Crystal  Case  Theory  Remark  Electric quadrupole coupling constant C_Q of the O-17 nucleus [MHz]
amorphous InGaZnO4 (cooled at 270 K/ps)  O atom (bonded to 1 In and 3 Zn at 1.97 to 2.15 Å) (the higher in coupling of 2 such), defect-free, quenched sample 1  LAK on r2SCAN geometries  such values missed their lab check; a learned potential made the glass; the sign means little, as η is near 1  -1.80